PBEsol (partly with r2SCAN force constants) + T-matrix and Boltzmann transport predicts that an aluminum interstitial defect in 4H-silicon carbide (4H, q = +3, without phonon-carrier scattering, n<sub>def</sub> = 1×10²⁰ cm⁻³) (remark: the same calculation in r2SCAN missed its lab check on dopants that give free carriers; the defect's scattering is probably a little low) has a mean inverse phonon lifetime at 2 THz from defect-induced force-constant changes alone of 0.062 ns⁻¹, a mean inverse phonon lifetime at 3 THz from defect-induced force-constant changes alone of 0.35 ns⁻¹, a mean inverse phonon lifetime at 4 THz from defect-induced force-constant changes alone of 1.3 ns⁻¹, a mean inverse phonon lifetime at 6 THz from defect-induced force-constant changes alone of 10 ns⁻¹, a mean inverse phonon lifetime at 8 THz from defect-induced force-constant changes alone of 110 ns⁻¹ and a mean inverse phonon lifetime at 12 THz from defect-induced force-constant changes alone of 200 ns⁻¹.